According to DFT-PBEsol, the band of the O-H stretch of hydrogen-bonded OH bonded to Si (12 modes per cell) on 4H-SiC(0001) surface with each topmost Si atom terminated by one OH group (cell covering 1.0 square nanometres) (remark: not checked against measurements; an idealized termination; rough, from few k-points) has an infrared band strength per cell, summed over the two in-plane axes of 5400 km/mol.
According to PBEsol on r2SCAN+rVV10 geometries, a Pca2_1 ZrO2 (001) slab in vacuum (6 cation layers) ([001] polar axis, two-sided HCl adsorption, 1 per side per 27 Å² cell, sides defined by the as-cut polarization) (remark: not checked against measurements; the film left that phase as it relaxed, and what it became depends on the search; rough, as the bare film leaves this phase) has a total-energy change on adsorption per HCl added to the pristine slab (negative if stabilizing) of -1.641 eV.